DFT results

CH3 adsorbed on α-cristobalite SiO2(101) with 2.4 OSiMe3 and 2.4 OH per nm², coverage 0.61 per nm², intact
functional: r²SCAN+rVV10
remark: not checked against measurements; distant slab atoms move, so it may depend on the cell's size; one of several forms of this termination; at best metastable, as a reacted form is lower in r2SCAN+rVV10
E_ads (negative for stable adsorption): -0.25 eV

CoCp(CO)2 adsorbed on Si(100)-(2×1), with one OH and one H on each dimer, and every OH on the same side of the row, molecular adsorbate, areal density 0.85 nm⁻²
functional: r²SCAN+rVV10
remark: not checked against measurements
E_ads (negative for stable adsorption): -0.60 eV

O2 adsorbed on chlorinated monoclinic HfO2(-111), with 2.3 terminal Cl and 6.9 bridging Cl per nm², coverage 0.76 per nm², intact
functional: RPBE-D3//r²SCAN+rVV10
remark: not checked against measurements
E_ads (negative for stable adsorption): -0.10 eV

bis(1,4-di-tert-butyl-1,4-diazabutadiene)cobalt adsorbed on hydroxylated α-Al2O3(0001), with 15.3 bridging OH per nm², molecular adsorbate, areal density 0.73 nm⁻²
functional: ωB97M-V//r²SCAN+rVV10
remark: not checked against measurements
E_ads (negative for stable adsorption): -1.25 eV